With r²SCAN, we obtain for trigonal CsCm(SeO4)2 (space group P-3) a total magnetic moment of 0.00 μB per formula unit.
Calculations on hexagonal Lu3PtAl3Si2 (space group P-62m) with r²SCAN yield a bandgap calculated with spin–orbit coupling (SOC) of 0.00 eV.
Calculations on K4ThSe4 (space group C2/m) with r²SCAN+rVV10 yield a heat of formation of -1.60 eV per atom.
Calculations on tetragonal Cs2NaPuCl6 (space group I4/m) with r²SCAN+rVV10 yield an effective mass of electrons of 40.00 mₑ.